| Crystal | Symmetry | Functional | Result |
|---|---|---|---|
| Sr2Ag5Ga3 | P-4m2 | DFT (r2SCAN) | partial DOS of Sr 4d states at EF per eV and Sr atom 0.30; partial DOS of Ag 4d states at EF per eV and Ag atom 0.038; partial DOS of Ga 4s states at EF per eV and Ga atom 0.038; partial DOS of Ga 4p states at EF per eV and Ga atom 0.33 |
| Mg6NiAg2 | P-62m | DFT (r2SCAN) | product of resistivity and electron mean free path along the least favourable axis 13.6 ×10⁻¹⁶ Ω m² |
| K2Cu2VTe4 | C222 | r2SCAN+rVV10 | volume per atom 28 Å³ per atom |
| TiV3Ge2C2 | P3m1 | DFT (r2SCAN) | partial DOS of Ti 3d states at EF per eV and Ti atom 0.54; partial DOS of V 3d states at EF per eV and V atom 0.88; partial DOS of Ge 4s states at EF per eV and Ge atom 0.031; partial DOS of Ge 4p states at EF per eV and Ge atom 0.20; partial DOS of C 2p states at EF per eV and C atom 0.065 |
| CsYbBr3 | Pm-3m | r2SCAN+rVV10 | mean atoms-in-molecules (AIM) charge on Cs 0.87 e; mean atoms-in-molecules (AIM) charge on Yb 1.53 e; mean atoms-in-molecules (AIM) charge on Br -0.80 e |
| Rb2TeI2Br4 | I4/mmm | r2SCAN+rVV10 shifted to the HSE06 gap | no(589 nm) 2.48; refractive index nc at 589 nm 3.06 |
| Ca2CoTaO6 | P21/m | r2SCAN+U | dE_g/dP 0.5 meV/GPa; calculated band gap volume deformation potential -0.08 eV; calculated derivative of the smallest direct gap with respect to ln V -0.07 eV; volume scaling exponent of the magnetic moment 0.01; bulk modulus (K) 171 GPa |
| Rb4LiMn3Br12 | Im-3m | r2SCAN+U+rVV10 | partial DOS of Mn 3d states at EF per eV and Mn atom 0.34; partial DOS of Br 4p states at EF per eV and Br atom 0.27 |
| Y3ScSi2 | Immm | DFT (r2SCAN) | real part of the dielectric function at 633 nm 2.6; imaginary part of the dielectric constant at a wavelength of 633 nm 20 |
| Pt3As2 | Ibam | DFT (r2SCAN) | dNN(Pt–As) 2.39 Å |
| Rh4InBi12 | Im-3 | r2SCAN+rVV10 | DOS(EF) (with SOC) 0.40 per eV per atom |
| Ag3MnSc3S8 | R-3m | DFT (r2SCAN) | mean atoms-in-molecules (AIM) charge on Ag 0.54 e; mean atoms-in-molecules (AIM) charge on Mn 1.38 e; mean atoms-in-molecules (AIM) charge on Sc 1.87 e; mean atoms-in-molecules (AIM) charge on S -1.08 e |